[DFT-PBE] C3HfNb2Ta [#160], (11-20) face, 7.9 Å film: mean nearest-neighbour distance = 2.129 Å, height difference between the highest and lowest nuclei in the film = 6.690 Å, shortest interatomic contact = 2.058 Å
[DFT-PBE] CN2NbTa2 [#1], neutral Ta vacancy defect (3-fold site), 36-atom cell: near-Fermi-level density of states (DOS, window half-width ≈ 0.4 eV) = 0.289 states/eV per atom